First-principles data

Within r2SCAN with HSE06 band edges, PdSb2 on 4H-SiC(000-1) (remark: this method failed its lab check) is found to have a barrier height Φ_Bn of 1.60 eV and a barrier height Φ_Bp of 1.53 eV.